Calculated properties

Calculations on orthorhombic Zr<sub>2</sub>CdTl (Cmmm, No. 65) with r2SCAN yield a bulk modulus of 99 GPa.
Calculations on orthorhombic HfVIr (Cmcm, No. 63) with r2SCAN yield a bulk modulus of 226 GPa.